First-principles data

When orthorhombic Pb₂PdLa (Cmcm) is calculated with r²SCAN+SOC, the mean atomic volume is 27.3 Å3/atom.
When ZrCuAl (Imma) (+3% uniaxial strain along [010]) is calculated with GGA-PBEsol, the mean atomic volume is 16.2 Å3/atom.
When monoclinic AgPd₂Sr₂ (C2/c) is calculated with GGA-PBEsol, the mean atomic volume is 23.5 Å3/atom.
We ran PET-OMAD-S (machine-learned potential) on trigonal In₈N₃As₄P (P3m1) and found that its mean atomic volume is 22.7 Å3/atom.
We ran PET-MAD-S 1.6+D3(BJ) (machine-learned potential) on trigonal AgAuCl₆ (P312) (P = 1 GPa) and found that its mean atomic volume is 22.6 Å3/atom.
When trigonal Pb₂Sn₄STe₅ (P3m1) (under uniaxial strain of +1.5% in the [112̄0] direction) is calculated with MACE-MPA-0 (machine-learned potential), the mean atomic volume is 32.8 Å3/atom.
We ran GGA-PBEsol on tetragonal Ir₂CoMn₁₃ (P4/mmm) (remark: doubtful) and found that its mean atomic volume is 11.2 Å3/atom.
We ran SevenNet-0 (machine-learned potential) on orthorhombic TaAg₂LiSe₄ (P222) and found that its mean atomic volume is 27.5 Å3/atom.